DFT results

[rev-vdW-DF2] hydroxylated wurtzite ZnO(0001), with 5.6 bridging OH per nm², ordered monolayer of the aminosilane C8H21NSi (O-H* + R-SiMe2(NMe2) → O-SiMe2R* + HNMe2, R = butyl), packing density 2.22 molecules/nm², 2 per supercell (remark: this kind of calculation missed its lab check; the polar slab has an unscreened field): molecular layer thickness, taken as the vertical distance from the uncoated surface's top atom to the layer's top atom, H not counted = 4.7 angstrom
[rev-vdW-DF2] bare tetragonal SrTiO3(001), TiO2-ended, ordered monolayer of the alcohol C18H38O (R-OH → RO* + H*, R = octadecyl, H* on a surface anion), packing density 3.3 molecules/nm², 1 per supercell (remark: this kind of calculation missed its lab check): molecular layer thickness, taken as the vertical distance from the uncoated surface's top atom to the layer's top atom, H not counted = 15.1 angstrom